Computed values

derived from a calculation of effective masses (r²SCAN on HSE06+D3's structure, without spin-orbit coupling) run on GaSI (space group Pca21) finished: mean electron mass within the layers in r2SCAN = 0.57 mₑ
derived from a calculation of effective masses (r²SCAN on HSE06+D3's structure, without spin-orbit coupling) run on HgIn2Se4 (space group P21/m) finished: mean electron mass within the layers in r2SCAN = 0.10 mₑ
derived from a calculation of effective masses (r²SCAN on HSE06+D3's structure, without spin-orbit coupling) run on MoSe2 (space group P63/mmc) finished: mean electron mass within the layers in r2SCAN = 0.67 mₑ
derived from a calculation of effective masses (r²SCAN on HSE06+D3's structure, without spin-orbit coupling) run on SrCdSbBr (space group P-3m1) finished: mean electron mass within the layers in r2SCAN = 0.10 mₑ
derived from a calculation of effective masses (r²SCAN on HSE06+D3's structure, without spin-orbit coupling) run on FeOCl-type TiNBr finished: mean electron mass within the layers in r2SCAN = 0.28 mₑ